Computed values

formula  symmetry  functional  bulk modulus [GPa]
Ti2Be3Ga  R-3m  r2SCAN  132
ScFe6Ga6  Immm  r2SCAN  131
Zr5CdPb3  No. 193  r2SCAN  105
Ga2SiSe  No. 122  r2SCAN  64
TiRh3  Pm-3m  r2SCAN  253
Ti3GaO  No. 63  r2SCAN  166
Ge2Te3  No. 5  r2SCAN  11
SnGeS4  No. 82  r2SCAN  19
skutterudite CeRu4As12  -  r2SCAN  137
Sr2Sc2O5  No. 12  r2SCAN  88
Gd3YO6  No. 148  r2SCAN  142
ZrVF6  No. 225  r²SCAN+U  82
BaAu5  No. 191  r2SCAN  92
Ta2MoRe  No. 225  r2SCAN  272
Li2Ni2Si  R-3m  r2SCAN  74
TlSe-type TlInS2  No. 140  r²SCAN+rVV10  35